1. RbLiPbCl6 (P312): PET-MAD-S 1.6 (machine-learned potential) bulk modulus K 14 GPa
2. rhombohedral Sc2Hf2Zr (R-3m): MACE-MPA-0 (machine-learned potential) bulk modulus K 61 GPa
3. tetragonal La4PSe2S (I4/mmm): DFT-HSE06 bulk modulus K 78 GPa
4. monoclinic Ir16NiPt (C2/m): MACE-MPA-0 (machine-learned potential) bulk modulus K 403 GPa